Calculated properties

At the r2SCAN level, Zr₂Cr₄Ga₃C₃ (zirconium chromium gallium carbide) in No. 15 shows a magnetic moment per atom of 0.0 μB per atom.
At the r2SCAN level, PaNpVO₆ (protactinium neptunium vanadium oxide) in No. 163 shows a magnetic moment per atom of 0.6 μB per atom.
At the r2SCAN level, YCo₅P₃ (yttrium cobalt phosphide) in No. 62 shows a magnetic moment per atom of 0.0 μB per atom.
According to r2SCAN+rVV10, HgPuBr₆ (mercury plutonium bromide) in No. 12 has a magnetic moment per atom of 0.5 μB per atom.
According to r2SCAN, intermetallic Mn₂RuAl in No. 216 has a magnetic moment per atom of 0.0 μB per atom.
According to r2SCAN, KLi2Pu2O7 in C2/m has a magnetic moment per atom of 0.0 μB per atom.
According to r2SCAN+U+rVV10, Br1 Co1 F2 in No. 12 has a magnetic moment per atom of 0.8 μB per atom.
At the r2SCAN level, intermetallic Ni₂IrSn in No. 123 shows a magnetic moment per atom of 0.2 μB per atom.
According to r2SCAN, Cu₄NiSe₄ (copper nickel selenide) in No. 121 has a magnetic moment per atom of 0.0 μB per atom.
At the r2SCAN level, Tl₂OsF₆ (thallium osmium fluoride) in No. 164 shows a magnetic moment per atom of 0.0 μB per atom.
According to r2SCAN, Mn₂CoB₂ (manganese cobalt boride) in No. 127 has a magnetic moment per atom of 1.4 μB per atom.
According to r2SCAN, Tl₂CrPaS₄ (thallium chromium protactinium sulfide) in No. 10 has a magnetic moment per atom of 0.6 μB per atom.